Calculated properties

compound  symmetry  method  remark  formation energy [eV per atom]
GaAlNSb  Pmm2  AM05  -  -0.13
hexagonal WTiS2Te2  P-6m2  PBE  doubtful: it includes the strain energy of another functional's geometry  -0.57
monoclinic NiAgCu2  P2  r2SCAN  doubtful: it includes the strain energy of another functional's geometry  0.18
orthorhombic Pb2Si2CGe3  Amm2  PBEsol  -  0.35
monoclinic Ag2ZnO2  P2_1/c  MACE-MPA-0 (machine-learned potential)  -  -0.63
Ga4P2AsSb  R3m  PBE  -  -0.28
orthorhombic In3Sb2As  C222  PBE  -  -0.15
monoclinic MgCd3O4  Pm  PBEsol  -  -1.43
monoclinic HfSnP2Br2  Pm  PBEsol  doubtful: it includes the strain energy of another functional's geometry  -0.65
orthorhombic ZrTiMo2Si4  Pmm2  PBEsol  -  -0.41
cubic ZnTiPt2  Fm-3m  r2SCAN  -  -0.82
monoclinic V5O12  C2  r2SCAN  doubtful: it includes the strain energy of another functional's geometry  -2.46